First-principles data

bare α-quartz SiO2(0001), closed by siloxane bridges, etch step (*O)4Si + HF(g) → (*O)3SiF + *OH (HF breaking the Si-O back bond), 1.44 nm² cell; RPBE//r²SCAN+rVV10 (remark: not checked against measurements); E$_{ads}$ of the reactant prior to reaction (more negative = stronger binding) -0.04 eV; reaction energy relative to the separated reactants 1.61 eV
Cl-covered Si(001)-2×1, strained by −1.5% in its plane, reaction SiH4(g) + Cl* → H* + SiH3Cl(g) (exchange with a surface group; the two bonds swap partners) at a surface Si atom, 2.29 nm² cell; r²SCAN+rVV10 (remark: not checked against measurements); adsorption energy before reaction, E(adsorbed) − E(separated) -0.13 eV; reaction energy with both reactants and products at infinite separation -0.03 eV; reaction energy excluding product desorption (separated reactants to adsorbed products) 0.17 eV